DFT results

formula  symmetry  case  theory  remark  highest Γ-point phonon frequency [cm^-1]
Ba2GaO3Cl  P4/nmm  -  r²SCAN  without LO-TO splitting  604
calcium trisulfide  Aea2, no. 41  -2.25% biaxial (001) strain at constant perpendicular cell length  r²SCAN  without LO-TO splitting  499